Calculated properties

With SCAN, we obtain for Ga2AgLiS4 [I-42m] ((001) plane strained biaxially by +1.2%) a computed Eg^dir of 1.747 eV.